Calculated properties

1. Zn₂IrMg₂ in C2/c: PBEsol elastic Debye temperature 302.7 K
2. Sc₅MgSe₆ in C2/m: PBEsol elastic Debye temperature 353.6 K
3. Bi₆Sb₄SeS in C2/m: PET-OMat-S (machine-learned potential) elastic Debye temperature 148.7 K
4. Nb₂Hf₂CN₃ in P2/m: PBEsol elastic Debye temperature 564.1 K
5. Cs2TeCl4Br2 in I4/mmm: PBEsol elastic Debye temperature 130.1 K
6. AuPdCa₂ in Cmmm: r2SCAN elastic Debye temperature 221.6 K
7. Ni3CuAl2 in Cmmm: PBEsol elastic Debye temperature 483.1 K
8. RuAlCo₈Ni₆ in I4/mmm: PET-OMat-S (machine-learned potential) elastic Debye temperature 475.2 K
9. B2 WMo: EAM (force field) elastic Debye temperature 405.5 K
10. Cu₄C₄N₄SeS₃ in R3m: PET-OMat-S (machine-learned potential) elastic Debye temperature 307.7 K
11. CaSrNH in Imma: PBEsol elastic Debye temperature 426.5 K, highest zone-centre vibration of the computed cell 854.1 cm⁻¹
12. Rh₂Ca₂Sb in C2/c: PBEsol elastic Debye temperature 279.1 K
13. Al₅Ru₆Ti in Cmmm: PBEsol elastic Debye temperature 512.3 K
14. Ti2VSn in P4/mmm: PBEsol elastic Debye temperature 393.9 K
15. Ti2Au2AlTl in P-4m2: r2SCAN elastic Debye temperature 268.6 K
16. Al₃Cu₂Ni₃ in P1̄: PBEsol elastic Debye temperature 452.9 K
17. In₃Sr₂ in Fdd2: PBEsol elastic Debye temperature 205.2 K
18. V₂BiYO₈ in I4̄m2: r2SCAN elastic Debye temperature 406.5 K
19. RuPtRh4Co2Al8 in P2/m: PET-OMat-S (machine-learned potential) elastic Debye temperature 453.4 K
20. Ni₆ErYSi₄ in P6/mmm: PET-OMat-S (machine-learned potential) (remark: not the ground state) elastic Debye temperature 448.6 K
21. Al₆Cu₂Co₂RhPdHf₆ in P6̄: MACE-MPA-0 (machine-learned potential) elastic Debye temperature 318.2 K
22. V₅Ge in Cmmm: PBEsol elastic Debye temperature 448.8 K
23. ZrCu₃NaTeSeS₂ in Cm: SevenNet-l3i5 (machine-learned potential) elastic Debye temperature 223.0 K
24. TiCsSe₂ in C2/c: r2SCAN elastic Debye temperature 135.2 K
25. NaSrBO3 in C2/m: SevenNet-l3i5 (machine-learned potential) elastic Debye temperature 419.3 K
26. In₄AgCuAs₂Te₄ in C222: r2SCAN elastic Debye temperature 198.7 K
27. Ba2PbSrO4 in Cmmm: PBEsol elastic Debye temperature 307.2 K
28. Sb₄Te₄Se₃S in P1: PET-OMAD-S+D3(BJ) (machine-learned potential) elastic Debye temperature 176.8 K
29. CdMg₅SSe₅ in P31m: SevenNet-0 (machine-learned potential) elastic Debye temperature 245.9 K
30. Ti8PbSi3N4 in R-3m: PBEsol elastic Debye temperature 393.6 K
31. Ni₆CoFe in Fm3̄m: PBEsol elastic Debye temperature 531.9 K
32. In₂CoZr₃Hf₃ in P6̄2m: PET-OMat-S (machine-learned potential) elastic Debye temperature 270.7 K